Calculations on NH* on Si-terminated IrSi(011) (axis setting b < a < c) (simulation cell of 1.57 nm² in the surface plane) with RPBE//rev-vdW-DF2 (remark: not checked against measurements) yield an E$_{form}$ per adsorbate (mean, 0.6 nm⁻², reference states NH$_{3}$(g), H$_{2}$(g)) of 0.93 eV. With ωB97M-V/SMD//B3LYP-D4, we obtain for the fifth transition state in the aqueous cleavage of the Si-N bond of Si(NH2)3-NHSi(OH)3 (a cluster model of silicon nitride) by water (helped by H3PO4) (3 further explicit waters, etchant at 1 mol/L, associative path; at this point: 2 H transfers) a Wiberg bond index of the Si–N bond to the leaving group of 0.68, an IAO-derived charge of the silicon center of 1.72 e and a q$_{IAO}$(leaving N) of -1.21 e. Calculations on ZrPd in Cmcm (r2SCAN structure, axes a < c < b) with r²SCAN + Boltzmann transport with a constant mean free path (remark: this method missed its lab check; the lattice has imaginary phonons at 295 K in one or more functionals) yield an ordinary Hall coefficient for B ∥ a and ω$_{cτ}$ ≪ 1 at 295 K (R$_{H}$ < 0 for electrons) of -3.99 ×10⁻¹⁰ m³/C, a weak-field ordinary Hall coefficient at 295 K with the magnetic field along the b axis of 1.11 ×10⁻¹⁰ m³/C, an initial slope dρ_H/dB of the ordinary Hall resistivity at 295 K for B ∥ c (negative if electron-like) of -3.52 ×10⁻¹⁰ m³/C and an ordinary Hall coefficient R$_{0}$ in the weak-field limit at 295 K, averaged over directions (negative for electron-like carriers) of -2.13 ×10⁻¹⁰ m³/C. Calculations on a loss peak (mostly the rock of CH3 bonded to N) in the infrared difference spectrum (after less before, reacting groups only, field normal to the surface, 20 cm-1 line width) of the step O-Hf(C5H5)(NMe2)2* → O-HfH(C5H5)(NMe2)* + MeN=CH2 (earlier: HfCp(NMe2)3 binds at O-H and loses NMe2 as HNMe2) on Q³ α-cristobalite SiO$_{2}$(101) surface (4.9 SiOH nm⁻²) (lateral cell size 1.6 nm²) with r²SCAN+rVV10 (remark: not checked against measurements; the product may have lower forms) yield a lost infrared intensity, normalised to one cell and quoted for a single line of matching height of 22 km/mol. Calculations on Cu in Fm-3m (in biaxial tension in (110), equal strains in the plane, free along its normal) with RPBE (remark: past the first instability in r2SCAN) yield an average biaxial true stress at 20% equibiaxial strain of 19.0 GPa, an average biaxial true stress at 22% equibiaxial strain of 18.9 GPa, an average biaxial true stress at 24% equibiaxial strain of 18.7 GPa and an average biaxial true stress at 26% equibiaxial strain of 18.3 GPa. Calculations on nitrogen substituting for oxygen in amorphous indium gallium zinc oxide (In:Ga:Zn = 4:1:1) (charge 0, with N bonded to Ga at 2.05 Å, In at 2.15 Å, In at 2.22 Å, In at 2.35 Å) with r²SCAN (remark: a learned potential made the glass) yield a q$_{Bader}$ of that N of -1.21 e. With PBE0-D3(BJ)//ωB97X-D3(BJ), we obtain for the gas-phase dissociative electron attachment e⁻ + SiBr(OMe) → Si(OMe)⁻ + Br (remark: not checked against measurements) a thermochemical onset at 0 K of 3.37 eV. Calculations on InAgLi$_{2}$ in F$\bar{4}$3m, #216 (structure optimized with r2SCAN) with r²SCAN + spin-orbit coupling + Boltzmann transport with a constant mean free path (remark: not checked against measurements) yield a three-axis-averaged transverse orbital Δρ/ρ(0) at Bℓ = 100 T nm (ℓ the mean free path) of 0.40 %, a three-axis-averaged transverse orbital Δρ/ρ(0) at Bℓ = 1000 T nm (ℓ the mean free path) of 17 %, a relative resistivity change from orbital motion in a longitudinal magnetic field, averaged over three axes at Bℓ = 100 T nm of 0.23 % and a relative resistivity change from orbital motion in a longitudinal magnetic field, averaged over three axes at Bℓ = 1000 T nm of 9.3 %. With PBEsol ΔSCF on r²SCAN+rVV10 geometries, we obtain for a surface Mo atom (bonded to H, 2 O and 10 Mo; 1.1 Å below the adsorbate-free surface's top heavy atom) beside adsorbed atomic H on Mo(110), with half a layer of O in threefold hollows (2×1) (coverage 0.89 per nm²) a Mo 3d5/2 core-electron binding energy (CEBE) from E$_{F}$ on a scale anchored to one measured line of 228.26 eV and a Mo 3d5/2 CLS relative to the substrate component of 0.36 eV. With r²SCAN-D4//ωB97X-D3(BJ), we obtain for Cl atom elimination from SiCl$_{2}$(SH) upon gas-phase electron capture to leave the SiCl(SH)⁻ anion (remark: not checked against measurements) a thermochemical onset at 0 K of 1.98 eV. With PBEsol ΔSCF on HSE06 geometries, we obtain for a Si atom (bonded to 4 Si at 2.34 to 2.35 Å; 2.6 Å from the defect's centre; 1.3 Å into the Si from the interface) at interstitial H (charge -1; 3.0 Å into the Si from the interface) in a stack of SiO2 on Si(111) (remark: atoms' shifts narrowly missed their lab check; one small model of the interface; the frozen core made Si's shifts 12% too large in test molecules) a defect-induced shift in the Si 2p binding energy of the same atom of -0.51 eV, a contribution of initial-state effects to the silicon 2p XPS shift compared with the same atom without the defect of -0.47 eV and a screening part of the defect-induced Si 2p core-level shift (same atom, with vs. without the defect) of -0.04 eV. With r²SCAN, we obtain for an O atom (bonded to 3 In; 3.30 Å from the defect) at interstitial H (charge -1; as a hydroxyl; nearest metals In at 2.3 Å, In at 2.6 Å, In at 2.7 Å, In at 2.8 Å and In at 3.0 Å) in amorphous In2O3 (remark: such values missed their lab check; a learned potential made the glass; it may ionize in a larger cell; metals trap two of the electrons, and in HSE06 such forms are almost never as stable as charge +1; includes a lasting rearrangement of the glass) an electric quadrupole coupling constant C_Q of the O-17 nucleus of 5.21 MHz and an electric field gradient asymmetry parameter of 0.36. With ωB97M-V//ωB97X-D3(BJ), we obtain for anion dissociation (CrO$_{2}$F⁻ → CrO$_{2}$ + F⁻, gas phase) (remark: not checked against measurements; the double hybrid and the other functionals disagree) a dissociation energy at 0 K of 4.74 eV. Calculations on an O vacancy next to 2 substitutional N on 2 neighboring O sites, near the interface of amorphous Al$_{2}$O$_{3}$ on amorphous InGaZn$_{4}$O$_{7}$ (at a depth of 0.2 Å in amorphous Al$_{2}$O$_{3}$ from interface 1) with HISS (remark: one site in one model; a metastable level in HSE06; the glass itself may hold the carrier; a nearby site is lower; a lower state of another sort isn't counted; includes a wider rearrangement of the stack; the same calculation in HSE06 missed its lab check) yield a +2/+1 trap level above the valence band edge of amorphous InGaZn$_{4}$O$_{7}$ of 2.54 eV. Calculations on H⁻ formation from gas-phase TeH by electron attachment with loss of atomic Te with CCSD(T)//ωB97X-D3(BJ) (remark: not checked against measurements) yield a thermochemical onset at 0 K of 1.97 eV. Calculations on the reaction SiF* + H* → HF* + Si* on Si-terminated tetragonal WSi2(112) with RPBE//rev-vdW-DF2 (remark: not checked against measurements; the surface itself rearranges) yield an energy of reaction with all species adsorbed separately of 1.35 eV. With r²SCAN ΔSCF on r²SCAN+rVV10 geometries, we obtain for a C atom (in C12H30HfN3; bonded to 2 H, N and C; one of 5 alike) of the adsorbed product of the step O-H* + Hf(NEt2)4 → O-Hf(NEt2)3* + HNEt2 on hydroxylated monoclinic HfO2(-111), with 2.3 terminal OH and 2.3 bridging OH per nm² (coverage 0.76 per nm²) (remark: its lab check passed, but had no case like this; the product may have lower forms) a BE(C 1s) relative to E$_{vac}$ of the surface prior to adsorption (single-line experimental calibration) of 290.55 eV. Calculations on inward diffusion of H at the Al/Rh-terminated RhAl(110) surface (the most weakly bound atom of an adsorbed layer of 10.6 H atoms/nm² (8 per cell), with the others left on the surface, from its most stable site on the surface to that up to 2.15 Å deep) with BEEF-vdW on rescaled rev-vdW-DF2 geometries (remark: not checked against measurements) yield an overall activation energy (no ZPE) of 1.19 eV. Calculations on a C atom (bonded to 3 H and C; C-C 1.52 Å) of gaseous N,N'-di-tert-butylacetamidine (HtBu-amd) (in the isolated-molecule limit) with r²SCAN on r²SCAN+rVV10 geometries yield a ground-state Bader charge of C of -0.06 e and an atoms-in-molecules (AIM) charge on C with the core vacancy present and its charge counted of -1.12 e. With r²SCAN+rVV10, we obtain for atomic F adsorbed on Si(111), with one CH3 on each top Si atom (adsorbate density 0.87 nm^-2) (remark: a bond of the surface opens) a net atoms-in-molecules (Bader) charge on the adsorbate of -0.90 e, a vacuum energy level shift on adsorption of 0.16 eV and an absolute value of the Hirshfeld magnetic moment on the adsorbate of 0.01 μB. With r²SCAN, we obtain for Ru substituting for Al at the Σ9 (221)[1-10] symmetric tilt grain boundary in CsCl-type RuAl (3.75 solute atoms per nm²) a nearest-neighbour Ru–Ru spacing (minimum) of 2.41 angstrom, a shortest Ru–Al interatomic distance of 2.74 angstrom, a net Bader charge of the Ru solute atom of -0.68 e and a grain boundary expansion relative to the clean boundary, measured along the boundary normal of 0.11 angstrom. Calculations on the band of the antisymmetric C-H stretch of CH3 bonded to N (the lower in wavenumber of 2 such; 4 modes per cell) at the reacting site after the step Hf(NMe2)4 → Hf(NMe2)3* + NMe2* on bare Ru(0001) (1.0 nm² cell) with r²SCAN+rVV10 (remark: not checked against measurements; the product may have lower forms) yield an infrared intensity I$_{⊥}$ (per cell, field perpendicular to the surface plane) of 22 km/mol. Calculations on near-interface N vacancy in SiO$_{2}$/GaN(1$\bar{1}$00) (in GaN, 1.8 Å from interface 2, bonded to 4 Ga atoms) with HSE (remark: one site in one model; not converged with the cell's size; this method missed its lab check) yield an effective correlation energy U for defect charge q = -1 of 1.66 eV and an effective correlation energy U for defect charge q = -2 of -0.30 eV. With r²SCAN+rVV10, we obtain for a freestanding (11$\bar{2}$0)-oriented α-Al$_{2}$O$_{3}$ (corundum structure, R$\bar{3}$c) film 6 cation layers thick (lattice allowed to relax in the film plane, areas evaluated as cut, nothing adsorbed, axes of the 4.8 × 4.8 × 13.0 Å cell) (remark: not checked against measurements) an average metal–oxygen bond distance for surface O bonded to 2 cations of 1.72 angstrom, an average Bader charge of 2-fold coordinated surface O of -1.62 e, an average metal–oxygen bond distance for surface O bonded to 3 cations of 1.83 angstrom, an average Bader charge of 3-fold coordinated surface O of -1.65 e, an average metal–oxygen bond distance for surface O bonded to 4 cations of 1.96 angstrom and an average Bader charge of 4-fold coordinated surface O of -1.68 e.